bare Ir(111), surface Ir atom (bonded to 9 Ir, and to 2 C of the adsorbate; 0.2 Å above the adsorbate-free surface's top heavy atom; one of 2 alike) beside the adsorbed product of the step Ru(EtCp)2 → Ru(EtCp)* + EtCp*, coverage 0.98 per nm²; r2SCAN+rVV10 (remark: the product may have lower forms); shortest Ir–Ir bond length 2.71 Å; Ir-Ir bond length (max) 2.87 Å; closest Ir–C contact distance to the adsorbate 2.19 Å; longest surface–adsorbate Ir–C bond 2.20 Å